formula & system & functional & remark & quadrupole coupling eQVzz/h of ¹¹B [MHz] & net spin on the atom (in its Voronoi cell) [electrons] \\
\hline
c-BN & (C(N)–H(i)) defect complex, charge -1, spin 1/2, about Cs symmetry, nucleus: B with 1 H at 1.39 Å, 2 N at 1.51 Å and 1 C at 1.52 Å, with the most spin & r²SCAN on HSE06 geometries & this charge is never the stable one & -1.19 & 0.349 \\